{"formula": "α-O₄TeV", "xc": "PBEsol+DMFT", "maximum dynamically screened moment of a d shell in the paramagnetic state [Bohr magnetons]": 0.993, "maximum equal-time d-shell moment [Bohr magnetons]": 1.569}
{"formula": "InGa3Al3P7", "sg": "R3m", "xc": "r2SCAN", "unit-cell parameter a [Å]": 3.906, "unit-cell edge length c [Å]": 67.16}
{"formula": "YbNi2Si2", "sg": "Fmmm", "xc": "AM05", "remark": "4f levels left out", "calculated Eg [eV]": 0.00}
{"formula": "ordered Ba₀.₅Sr₀.₅Au₂", "sg": "Immm", "case": "(100) surface, film thickness 7.1 Å", "xc": "HSE06", "E_vac − EF [eV]": 3.16}
{"formula": "Sc2HfB6", "sg": "P6/mmm", "case": "(10-10) surface, 14.1 Å film", "xc": "PBEsol", "E_surf [J/m2]": 3.35}
{"formula": "Zr3AlCN", "sg": "P-3m1", "case": "Hf substituting for Zr (next to 3 C), 1 in 18", "xc": "HSE06", "substitution energy E_sub [eV]": -0.02}
{"formula": "AsCa₂MgSb", "sg": "Cmc2₁", "xc": "r²SCAN+D3(BJ)", "calculated Eg [eV]": 1.38}
{"formula": "Ca₄GeO₈Pb", "sg": "Cmmm", "xc": "PBEsol+D3(BJ)", "remark": "doubtful: it includes the strain energy of another functional's geometry", "ΔEf [eV/atom]": -2.38}
{"formula": "Ag7Al", "sg": "Fm-3m", "xc": "r²SCAN+SOC", "remark": "doubtful", "near-Fermi-level density of states (DOS, window half-width ≈ 0.4 eV) [states/eV per atom]": 0.233}
{"formula": "Au₂PdSn₂", "sg": "C2/c", "case": "(001) surface, film thickness 6.6 Å", "xc": "HISS", "remark": "doubtful", "near-Fermi-level density of states (DOS, window half-width ≈ 0.2 eV) [states/eV per atom]": 0.288}
{"formula": "O₄RuTa", "sg": "I4₁md", "case": "(110) surface, film thickness 9.6 Å", "xc": "PBEsol", "remark": "doubtful", "E_vac − EF [eV]": 6.23}
{"formula": "indium bismuthide", "sg": "P-6m2", "case": "Ge substitutional on In (GeIn), 1 out of 18", "xc": "r²SCAN+SOC", "remark": "doubtful", "substitution energy E_sub [eV]": 0.66}